First-principles data

Q: What does r2SCAN0 give for the copper scandium gallium oxide Cu$_2$ScGaO$_4$ (P$\bar{3}$m1)?
A: The theoretical lowest direct band-gap energy E$_{dir}$ is 4.450 eV.

Task: estimate the PBEsol result for the magnesium zinc oxide MgZnO$_2$ (R$\bar{3}$m) (-2% axial strain in the [0001] direction).
Answer: cell volume per atom 9.4 Å³/atom

Q: What does CHGNet 0.3.0 (machine-learned potential) give for a 2D sheet of indium gallium sulfide InGaS$_2$ (uniaxial strain of +1% parallel to the shortest primitive vector, no Poisson relaxation)?
A: The strain energy is 0.340 meV/atom and the σ$_{2D}$ (uniaxial, tensile positive) is 0.379 N/m.

Task: estimate the optB88-vdW result for SnGeSi2O8 (Cmmm) (-1.6% biaxial strain in the (001) plane).
Answer: directionally averaged hole effective mass (harmonic mean) 1.410 mₑ

Q: What does r2SCAN give for PbSi$_5$C$_3$Ge$_3$ (P3m1)?
A: The density of states within about 0.4 eV of the Fermi energy is 0.262 states/eV per atom.

Q: What does PBE give for La2NP (R-3m) (-4.5% biaxial strain in the (0001) plane, other dimensions held) (remark: doubtful)?
A: The density of states within about 0.2 eV of the Fermi energy is 0.191 states/eV per atom.

Task: estimate the PBEsol result for SiGe (P6$_3$/mmc).
Answer: formation enthalpy 0.27 eV/atom

Q: What does optB86b-vdW give for rhombohedral graphite (C) (R$\bar{3}$m) (C2/m symmetry prior to optimization) (remark: doubtful: the gap is so narrow that the bands may be crossed or inverted)?
A: The theoretical lowest direct band-gap energy E$_{dir}$ is 0.027 eV.
In the lab, C (diamond, Fd-3m) shows a smallest direct gap of 7.3 eV (Γ25'v to Γ15c).

Q: What does WC give for the iron gallium boride Fe$_3$GaB (Pm$\bar{3}$m)?
A: The density of states within about 0.2 eV of the Fermi energy is 0.769 states/eV per atom, the spin polarization near the Fermi level is -66.56 % and the largest on-site spin moment is 1.420 μ_B.

Q: What does PBEsol give for TiGe2O6 (C2) (+2.25% biaxial strain in the (001) plane)?
A: The strain energy is 1.712 meV/atom and the avg. in-plane stress (+ = tension) is 0.989 GPa.

Q: What does LDA give for the scandium nickel phosphide ScNiP (F$\bar{4}$3m)?
A: The bulk modulus B is 159 GPa.

Task: estimate the PBE result for the hafnium zirconium nitride HfZrN$_2$ (P$\bar{6}$m2) (+1.2% axial strain in the [0001] direction).
Answer: mean ε$_{trans}$ -0.211 %